crystal & space group & case & method & result & lab value \\
\hline
Al$_{2}$Sr$_{3}$As$_{4}$ & #15 & (100)-plane biaxial strain: +1.5% & GGA-PBEsol & strain energy E$_{s}$ 3.412 meV/atom; average in-plane stress (tensile positive) 1.329 GPa & - \\
WPbRaO$_{6}$ & #149 & - & HSE & calculated lowest direct band-gap energy E$_{dir}$ 2.584 eV & - \\
CsNaK4I6 & C2/m & - & r²SCAN & calculated electronic band gap 4.36 eV & - \\
Nb$_{3}$HfSe$_{6}$ & #148 & - & HSE & volume per atom 23.9 A^3/atom & - \\
CrW$_{5}$ & #123 & - & GGA-PBEsol & D(E) averaged from about 0.2 eV below to about 0.2 eV above E$_{F}$ 0.535 states/eV per atom; VRH shear modulus G 145.1 GPa; VRH Young's modulus 377.2 GPa; C$_{11}$ 533.9 GPa; C$_{12}$ 195.1 GPa; C$_{13}$ 210.4 GPa & - \\
CoTiGe & #189 & - & GGA-PBEsol & a-axis lattice constant 6.086 angstrom; c-axis lattice parameter 3.720 angstrom; mass density 7.491 g/cm3; average nearest-neighbour interatomic distance 2.438 angstrom; shortest center-to-vertex distance in the Ti coordination polyhedron 2.592 angstrom; d$_{max}$ from Ti to its first coordination shell 3.127 angstrom & a = 6.222, c = 3.727 Å (Fe2P type, hexagonal, X-ray diffraction) \\
In3Ga5Sb8 & I-4m2 & - & PET-OMat-S (machine-learned potential) & bulk elastic modulus 40 GPa & - \\
VHfSe$_{2}$Te$_{2}$ & #10 & - & PBEsol+DMFT & maximum PM-phase persistent d-shell moment 1.388 Bohr magnetons; maximum short-time (τ = 0) d-shell moment 2.212 Bohr magnetons; quasiparticle mass enhancement 2.536 & - \\